Computed values

L12 TiRh$_{3}$, -3% uniaxial deformation along [111] | HSE03 | computed E$_{gap}$ 0.00 eV [experiment: unstrained TiRh3 (Pm-3m): band gap 0 eV (a metal, no gap)]
monoclinic LiSeO$_{3}$F (space group #12) | rVV10 | computed E$_{gap}$ 3.17 eV
trigonal PdNi$_{2}$InSb (space group #156), external pressure of 5 GPa | HSE | computed E$_{gap}$ 0.00 eV
monoclinic InGaBAlP$_{4}$ (space group #6), ε = -3.6% along [001], all other strain components zero | RS-DDH | computed E$_{gap}$ 1.19 eV
hexagonal CsZnAs (space group #187) | WC (remark: doubtful: the result may owe much to the strain of another method's geometry) | computed E$_{gap}$ 0.18 eV
hexagonal YPd$_{2}$In (space group #194), external pressure of 9 GPa | MN12-SX | computed E$_{gap}$ 0.00 eV
tetragonal HgPbSe$_{2}$ (space group #115) | N12-SX | computed E$_{gap}$ 0.76 eV
CsScSTe (space group R3m) | r2SCANh | computed E$_{gap}$ 1.54 eV
monoclinic HfS$_{3}$ (space group #11), ε = +4.5% along [010], all other strain components zero | LDA (VWN) | computed E$_{gap}$ 1.11 eV [experiment: unstrained HfS3 (ZrSe3 type, P21/m): optical gap 2.8 eV (optical absorption)]
MgNi2AsP (space group Fmm2) | PBEsol+DMFT | computed E$_{gap}$ 0.00 eV
thortveitite-type Sc$_{2}$Ge$_{2}$O$_{7}$, -1.5% biaxial strain parallel to (100) | HSE | computed E$_{gap}$ 6.36 eV
orthorhombic ordered Cd$_{0.25}$Zn$_{0.75}$Se$_{0.25}$Te$_{0.75}$ (space group #38) | HISS | computed E$_{gap}$ 1.50 eV
AgHg2BSe2S2 (space group Pmn21) | r2SCANh | computed E$_{gap}$ 1.20 eV
H2SO4 (space group C2/c), at 1.5 GPa | r2SCAN+D3(BJ) | computed E$_{gap}$ 7.24 eV
Cu3TaS2Te2 (space group Cmm2) | HSE | computed E$_{gap}$ 1.95 eV
monoclinic Sr$_{2}$Mg$_{2}$Zn$_{3}$AgSi$_{4}$ (space group #8) | HISS | computed E$_{gap}$ 0.00 eV
tetragonal TiNb$_{2}$Mn$_{3}$ (space group #123) | r2SCAN-L | computed E$_{gap}$ 0.00 eV
Na3Ba3AsSb2 (space group P-62m) | RS-DDH | computed E$_{gap}$ 1.30 eV
tetragonal NiCo$_{2}$GeSi$_{2}$ (space group #99), lattice parameters set to RuCo$_{2}$GeSi$_{2}$ values | GGA-PBEsol | computed E$_{gap}$ 0.00 eV
monoclinic AgSn$_{2}$Sb$_{3}$ (space group #9) | optB88-vdW | computed E$_{gap}$ 0.00 eV
tetragonal Hf$_{2}$ZnIn (space group #123) | HISS | computed E$_{gap}$ 0.00 eV
NiAs-type MgSe, +1.5% biaxial strain parallel to (0001) | MS0 | computed E$_{gap}$ 3.08 eV [experiment: unstrained MgSe (zinc blende, F-43m): band gap 4.05 eV (300 K)]
orthorhombic VTa$_{2}$NbC$_{4}$ (space group #65) | r2SCAN+SOC | computed E$_{gap}$ 0.00 eV
InAl4P5 (space group R3m), on the lattice of InGa4P5 | HSE | computed E$_{gap}$ 1.76 eV